Calculated properties

[MACE-MPA-0 (machine-learned potential)] ordered Sn0.25Si0.25Ge0.5 [Fmm2]: energy of mixing from SnGe and SiGe in the Fmmm structure = 33.96 meV/atom